DFT results

NiAs-type magnesium sulfide / r²SCAN / total magnetic moment per atom 0.00 Bohr magnetons per atom
Tm3Pt3Ga8 (Immm) / r²SCAN (remark: 4f moments left out) / total magnetic moment per atom 0.00 Bohr magnetons per atom